According to r2SCAN shifted to the HSE06 gap, Ni₂InSeS₂ (No. 9) has a n_∞ of 3.69, a clamped-ion dielectric permittivity ε(∞) of 13.6, a RI at 589 nm of 3.50, an optical birefringence (λ → ∞) of 0.522, a refractive-index anisotropy at 589 nm of 0.603 and a direct absorption onset at α = 1 μm⁻¹ of 1.48 eV. According to r2SCAN shifted to the HSE06 gap, BaYF5 (C2/c) has a n_∞ of 1.41, a clamped-ion dielectric permittivity ε(∞) of 1.98, a RI at 589 nm of 1.41, an optical birefringence (λ → ∞) of 0.018, a refractive-index anisotropy at 589 nm of 0.019 and an Abbe value of 89. According to r2SCAN+rVV10 shifted to the HSE06 gap, KPrGeSe₄ (No. 4) has a n_∞ of 2.40, a clamped-ion dielectric permittivity ε(∞) of 5.75, a RI at 589 nm of 2.57, an optical birefringence (λ → ∞) of 0.115, a refractive-index anisotropy at 589 nm of 0.163 and a direct absorption onset at α = 1 μm⁻¹ of 2.73 eV. At the r2SCAN+rVV10 shifted to the HSE06 gap level, C₂₃H₃₀O₉ (No. 1) shows a n_∞ of 1.62, a clamped-ion dielectric permittivity ε(∞) of 2.64, a RI at 589 nm of 1.65, an optical birefringence (λ → ∞) of 0.056, a refractive-index anisotropy at 589 nm of 0.064 and an Abbe value of 39. At the r2SCAN+U shifted to the HSE06 gap level, SrBi4Fe4TiO15 (Cm) shows a n_∞ of 2.26, a clamped-ion dielectric permittivity ε(∞) of 5.10, a RI at 589 nm of 2.35, an optical birefringence (λ → ∞) of 0.110, a refractive-index anisotropy at 589 nm of 0.135 and an Abbe value of 18. At the r2SCAN+rVV10 shifted to the HSE06 gap level, HgPdCl₆ (No. 163) shows a n_∞ of 2.28, a clamped-ion dielectric permittivity ε(∞) of 5.20, a RI at 589 nm of 2.55, an optical birefringence (λ → ∞) of 0.003, a refractive-index anisotropy at 589 nm of 0.026 and a direct absorption onset at α = 1 μm⁻¹ of 2.38 eV. According to r2SCAN+U shifted to the HSE06 gap, Ni₃PoO₆ (No. 146) has a n_∞ of 2.48, a clamped-ion dielectric permittivity ε(∞) of 6.17, a RI at 589 nm of 2.92, an optical birefringence (λ → ∞) of 0.049, a refractive-index anisotropy at 589 nm of 0.062 and a direct absorption onset at α = 1 μm⁻¹ of 1.61 eV. According to r2SCAN shifted to the HSE06 gap, K₃Ca₂TcO₆ (No. 12) has a n_∞ of 2.01, a clamped-ion dielectric permittivity ε(∞) of 4.04, an optical birefringence (λ → ∞) of 0.251, a refractive-index anisotropy at 589 nm of 1.904, a direct absorption onset at α = 1 μm⁻¹ of 1.77 eV and a calculated absorption edge offset above E_g of 0.01 eV. According to r2SCAN+U+rVV10 shifted to the HSE06 gap, Cs₂RbMn₂Br₇ (No. 139) has a n_∞ of 1.81, a clamped-ion dielectric permittivity ε(∞) of 3.28, a RI at 589 nm of 1.85, an optical birefringence (λ → ∞) of 0.001, a refractive-index anisotropy at 589 nm of 0.002 and an Abbe value of 28. According to r2SCAN+U shifted to the HSE06 gap, Fe(SeO₄)F (No. 15) has a n_∞ of 1.84, a clamped-ion dielectric permittivity ε(∞) of 3.39, a RI at 589 nm of 1.89, an optical birefringence (λ → ∞) of 0.058, a refractive-index anisotropy at 589 nm of 0.075 and an Abbe value of 22. According to r2SCAN shifted to the HSE06 gap, ordered Cs₀.₅K₁.₅AuH₃ (No. 164) has a n_∞ of 1.80, a clamped-ion dielectric permittivity ε(∞) of 3.26, a RI at 589 nm of 1.90, an optical birefringence (λ → ∞) of 0.106, a refractive-index anisotropy at 589 nm of 0.131 and a direct absorption onset at α = 1 μm⁻¹ of 2.74 eV. According to r2SCAN+rVV10 shifted to the HSE06 gap, SnS₂ (No. 72) has a n_∞ of 2.27, a clamped-ion dielectric permittivity ε(∞) of 5.15, a RI at 589 nm of 2.40, an optical birefringence (λ → ∞) of 0.291, a refractive-index anisotropy at 589 nm of 0.308 and an Abbe value of 13. Experiment gives SnS2 (CdI2 type, P-3m1) a size of the birefringence of 0.69 (single crystal, at 690 nm). Experiment gives SnS2 (P-3m1) a refractive index of 2.85 (at 589 nm, middle principal value) and an electronic permittivity of 5.7 (along c, infrared reflectivity). According to r2SCAN+U shifted to the HSE06 gap, WSi₂O₆ (No. 15) has a n_∞ of 1.83, a clamped-ion dielectric permittivity ε(∞) of 3.34, a RI at 589 nm of 1.92, an optical birefringence (λ → ∞) of 0.024, a refractive-index anisotropy at 589 nm of 0.074 and a direct absorption onset at α = 1 μm⁻¹ of 1.85 eV. At the r2SCAN shifted to the HSE06 gap level, CuPN2 (I-42d) shows a n_∞ of 2.32, a clamped-ion dielectric permittivity ε(∞) of 5.37, a RI at 589 nm of 2.38, an optical birefringence (λ → ∞) of 0.019, a refractive-index anisotropy at 589 nm of 0.022 and an Abbe value of 28. At the r2SCAN+rVV10 shifted to the HSE06 gap level, C₁₅H₁₂CoN₆O₃ (No. 2) shows a n_∞ of 1.72, a clamped-ion dielectric permittivity ε(∞) of 2.97, a RI at 589 nm of 1.76, an optical birefringence (λ → ∞) of 0.383, a refractive-index anisotropy at 589 nm of 0.427 and an Abbe value of 22. According to r2SCAN+rVV10 shifted to the HSE06 gap, RbSc₅Te₈ (No. 12) has a n_∞ of 3.05, a clamped-ion dielectric permittivity ε(∞) of 9.29, a RI at 589 nm of 4.01, an optical birefringence (λ → ∞) of 0.159, a refractive-index anisotropy at 589 nm of 0.490 and a direct absorption onset at α = 1 μm⁻¹ of 1.45 eV. At the r2SCAN shifted to the HSE06 gap level, Sn6SiO8 (F-43m) shows a n_∞ of 2.23, a clamped-ion dielectric permittivity ε(∞) of 4.96, a RI at 589 nm of 2.38, a direct absorption onset at α = 1 μm⁻¹ of 2.76 eV, a calculated absorption edge offset above E_g of 0.56 eV and a direct absorption onset at α = 10 μm⁻¹ of 3.66 eV. At the r2SCAN shifted to the HSE06 gap level, Sr2CdO2Cl2 (C2/m) shows a n_∞ of 1.80, a clamped-ion dielectric permittivity ε(∞) of 3.24, a RI at 589 nm of 1.83, an optical birefringence (λ → ∞) of 0.022, a refractive-index anisotropy at 589 nm of 0.026 and an Abbe value of 38. At the r2SCAN shifted to the HSE06 gap level, Na₂RuO₃ (No. 12) shows a n_∞ of 2.39, a clamped-ion dielectric permittivity ε(∞) of 5.72, a RI at 589 nm of 3.32, an optical birefringence (λ → ∞) of 0.733, a refractive-index anisotropy at 589 nm of 2.402 and a direct absorption onset at α = 1 μm⁻¹ of 2.21 eV. According to r2SCAN+rVV10 shifted to the HSE06 gap, CsK₂AuO (No. 123) has a n_∞ of 2.03, a clamped-ion dielectric permittivity ε(∞) of 4.14, a RI at 589 nm of 2.04, an optical birefringence (λ → ∞) of 0.033, a refractive-index anisotropy at 589 nm of 0.161 and a direct absorption onset at α = 1 μm⁻¹ of 1.19 eV. At the r2SCAN+U shifted to the HSE06 gap level, V₃(PO₄)₂ (No. 14) shows a n_∞ of 1.77, a clamped-ion dielectric permittivity ε(∞) of 3.13, a RI at 589 nm of 1.79, an optical birefringence (λ → ∞) of 0.056, a refractive-index anisotropy at 589 nm of 0.059 and an Abbe value of 43. According to r2SCAN shifted to the HSE06 gap, Zn₄P₆N₁₂Se (No. 217) has a n_∞ of 2.02, a clamped-ion dielectric permittivity ε(∞) of 4.07, a RI at 589 nm of 2.05, an Abbe value of 42, a direct absorption onset at α = 1 μm⁻¹ of 6.03 eV and a calculated absorption edge offset above E_g of 0.18 eV. At the r2SCAN+rVV10 shifted to the HSE06 gap level, Tl₂Ba(SeO₃)₂ (No. 166) shows a n_∞ of 1.73, a clamped-ion dielectric permittivity ε(∞) of 2.98, a RI at 589 nm of 1.76, an optical birefringence (λ → ∞) of 0.065, a refractive-index anisotropy at 589 nm of 0.067 and an Abbe value of 27. At the r2SCAN+rVV10 shifted to the HSE06 gap level, C₅H₅N₃O₄ (No. 14) shows a n_∞ of 1.81, a clamped-ion dielectric permittivity ε(∞) of 3.29, a RI at 589 nm of 1.88, an optical birefringence (λ → ∞) of 0.280, a refractive-index anisotropy at 589 nm of 0.304 and an Abbe value of 16. According to r2SCAN+rVV10 shifted to the HSE06 gap, Hg₃PuSe₂Cl₆ (No. 12) has a n_∞ of 2.21, a clamped-ion dielectric permittivity ε(∞) of 4.89, a RI at 589 nm of 2.36, an optical birefringence (λ → ∞) of 0.308, a refractive-index anisotropy at 589 nm of 0.370 and a direct absorption onset at α = 1 μm⁻¹ of 2.47 eV. At the r2SCAN shifted to the HSE06 gap level, ZnSnWO6 (P-31c) shows a n_∞ of 2.22, a clamped-ion dielectric permittivity ε(∞) of 4.94, a RI at 589 nm of 2.30, an optical birefringence (λ → ∞) of 0.039, a refractive-index anisotropy at 589 nm of 0.035 and an Abbe value of 20. At the r2SCAN shifted to the HSE06 gap level, Mg₂Al₃TiS₈ (No. 166) shows a n_∞ of 2.26, a clamped-ion dielectric permittivity ε(∞) of 5.09, a RI at 589 nm of 2.36, an optical birefringence (λ → ∞) of 0.077, a refractive-index anisotropy at 589 nm of 0.115 and a direct absorption onset at α = 1 μm⁻¹ of 2.37 eV. According to r2SCAN shifted to the HSE06 gap, BaZnPF (P4/nmm) has a n_∞ of 2.56, a clamped-ion dielectric permittivity ε(∞) of 6.55, a RI at 589 nm of 2.79, an optical birefringence (λ → ∞) of 0.241, a refractive-index anisotropy at 589 nm of 0.369 and a direct absorption onset at α = 1 μm⁻¹ of 2.67 eV. At the r2SCAN shifted to the HSE06 gap level, lawsonite (CaAl₂Si₂O₇(OH)₂·H₂O) (No. 63) shows a n_∞ of 1.64, a clamped-ion dielectric permittivity ε(∞) of 2.69, a RI at 589 nm of 1.65, an optical birefringence (λ → ∞) of 0.017, a refractive-index anisotropy at 589 nm of 0.017 and an Abbe value of 83. In experiments on it, the size of the birefringence is 0.02 (lawsonite, at 589 nm, gamma minus alpha). According to r2SCAN+U+rVV10 shifted to the HSE06 gap, KZnCrCl₆ (No. 163) has a n_∞ of 1.77, a clamped-ion dielectric permittivity ε(∞) of 3.13, a RI at 589 nm of 1.81, an optical birefringence (λ → ∞) of 0.033, a refractive-index anisotropy at 589 nm of 0.039 and an Abbe value of 28. At the r2SCAN shifted to the HSE06 gap level, AgGeSbO5 (C2/c) shows a n_∞ of 1.91, a clamped-ion dielectric permittivity ε(∞) of 3.64, a RI at 589 nm of 1.96, an optical birefringence (λ → ∞) of 0.028, a refractive-index anisotropy at 589 nm of 0.037 and a direct absorption onset at α = 1 μm⁻¹ of 2.97 eV. At the r2SCAN+rVV10 shifted to the HSE06 gap level, Pb₂Zr₃S₈ (No. 12) shows a n_∞ of 2.92, a clamped-ion dielectric permittivity ε(∞) of 8.54, a RI at 589 nm of 3.63, an optical birefringence (λ → ∞) of 0.157, a refractive-index anisotropy at 589 nm of 0.357 and a direct absorption onset at α = 1 μm⁻¹ of 2.02 eV.